Task: estimate the r²SCAN result for the (110) facet of Pd3Se (Cmcm, #63) (9.1-Å-thick slab).
Answer: calculated E_g 0.00 eV